Simulation summary

CsRh40Te8 [P4/mmm, no. 123] | r2SCAN+rVV10 | area-weighted mean surface energy from the Wulff construction: 0.43 J/m^2 | largest {hkl} Wulff area fraction: 83 % | equilibrium crystal shape (ECS) flatness: 9.19 | elongation of the equilibrium crystal habit: 1 | equilibrium morphology sphericity: 0.46
CdO6Pt3 [Cmmm, no. 65] | a fit to the RPA's screening (on r2SCAN's bands) | screening wave vector: 1.43 Å⁻¹